DFT results

Calculations on tetragonal caesium lead bromide (CsPbBr₃) [No. 140] with optB88-vdW yield an E_f of -1.6 eV atom⁻¹.